Simulation summary

Compound  Symmetry  Case  Theory  Result  observed
Cd3Mg3SSe5  P3m1, no. 156  -  DFT-PBEsol  lowest optical phonon at the zone centre (negative if imaginary) 22.39 cm⁻¹  -
hexagonal close-packed Re  -  P = 10 GPa  DFT-r2SCAN  lattice constant a 2.735 Å; lattice constant c 4.434 Å; density 21.54 g/cm³; mean distance to the nearest neighbour 2.722 Å; shortest distance from Re to its first shell of neighbours 2.722 Å; longest distance from Re to its first shell of neighbours 2.735 Å  Re (P63/mmc) at ambient pressure: a = 2.76, c = 4.45 Å, density 20.8 g/cm³ (298 K)
RbAgIn2Br8  P-1  -  SevenNet-0 (machine-learned potential)  volume 34.3 Å³/atom  -
AlNbAs2Br2  -  sheet  DFT-r2SCAN  calculated smallest direct gap 0.946 eV  -